Q: What does TASK give for Si on Al's site near the interface of amorphous Al2O3 on amorphous SiO2 (1.7 Å into the amorphous Al2O3 from interface 2, at a site bonded to 4 O) (remark: one site in one model; shallow levels aren't counted; includes a wider rearrangement of the stack)?
A: The preferred charge state for a Fermi level at the valence band top of amorphous Al₂O₃ is 1 e and the stable charge state with the Fermi level at the conduction band minimum of a-Al₂O₃ is -1 e.